Calculated properties

When an O atom (bonded to 1 In, 1 Ga and 2 Zn at 1.85 to 2.14 Å) in amorphous InGaZnO4 (cooled at 270 K/ps) (defect-free, quenched sample 2) is calculated with LAK on r²SCAN geometries (remark: such values missed their lab check; a learned potential made the glass), the electric quadrupole coupling constant C_Q of the O-17 nucleus is -3.36 MHz.